Computed values

Task: estimate the OFR2 result for CaRhP (space group P-6m2).
Answer: ΔEf -1.0 eV per atom

Task: estimate the GGA-PBEsol result for Ag2CuPbTe4 (space group I-42m).
Answer: ΔEf 0.0 eV per atom

Q: What does r²SCAN give for InB4NAs4 (space group R3m)?
A: The ΔEf is -0.1 eV per atom.

Task: estimate the r²SCAN result for BaTiAsPS8 (space group P3).
Answer: ΔEf -0.9 eV per atom

Task: estimate the SG4 result for In3BAsSb3 (space group R3m).
Answer: ΔEf 0.2 eV per atom

Task: estimate the RPA@r2SCAN result for ZrSi2C3 (space group Imm2).
Answer: ΔEf -0.1 eV per atom

Task: estimate the r²SCAN result for CdV4GaC2 (space group P-6m2).
Answer: ΔEf -0.5 eV per atom

Task: estimate the HSE06+D3(BJ) result for MgCd2Cl6 (space group C2/m).
Answer: ΔEf -1.6 eV per atom

Q: What does AM05 give for TaRuNi4 (space group F-43m) (remark: doubtful: it includes the strain energy of another functional's geometry)?
A: The ΔEf is -0.2 eV per atom.

Q: What does GGA-PBEsol give for LaPdZnPb2 (space group I-4m2)?
A: The ΔEf is -0.4 eV per atom.

Task: estimate the r²SCAN result for KIn4I5 (space group I4/m).
Answer: ΔEf -0.9 eV per atom

Task: estimate the r²SCAN result for InSbSnS (space group R3m).
Answer: ΔEf -0.3 eV per atom

Task: estimate the HSE result for Pt2CuAl (space group I4/mmm) (remark: doubtful: it includes the strain energy of another functional's geometry).
Answer: ΔEf -0.9 eV per atom

Task: estimate the mBEEF result for In4AlAs4Sb (space group R3m).
Answer: ΔEf -0.3 eV per atom

Task: estimate the MS-B86bl result for Pt8NiAu (space group P4/m) (remark: doubtful: it includes the strain energy of another functional's geometry).
Answer: ΔEf 0.0 eV per atom

Task: estimate the rVV10 result for SnSi5P6 (space group Cm).
Answer: ΔEf -0.1 eV per atom

Task: estimate the GGA-PBEsol result for WV4C5 (space group P-6m2).
Answer: ΔEf -0.2 eV per atom

Q: What does optB88-vdW give for SrCa4CdSe6 (space group C2/m) (remark: doubtful: it includes the strain energy of another functional's geometry)?
A: The ΔEf is -1.9 eV per atom.

Q: What does GGA-PBEsol give for ScTiN (space group P-6m2)?
A: The ΔEf is -1.3 eV per atom.

Task: estimate the HSE result for TiVSeTe3 (space group P3m1) (remark: doubtful: it includes the strain energy of another functional's geometry).
Answer: ΔEf -0.7 eV per atom

Task: estimate the r2SCAN+SOC result for Rb3K2AgSb2 (space group R-3m).
Answer: ΔEf -0.5 eV per atom

Task: estimate the r²SCAN result for Ti2Al3Ag3 (space group Pm) (remark: doubtful: the cells may differ in a second way, such as a distortion that only some of them made, so their differences needn't come from the stated change).
Answer: ΔEf -0.2 eV per atom

Q: What does r2SCAN+D3(BJ) give for Hg3Zn3Se2S2Te2 (space group Cm)?
A: The ΔEf is -0.5 eV per atom.

Task: estimate the LDA result for Na2Mg2SbAs (space group P4/nmm) (2/2 superlattice) (remark: doubtful: it includes the strain energy of another functional's geometry).
Answer: ΔEf -0.6 eV per atom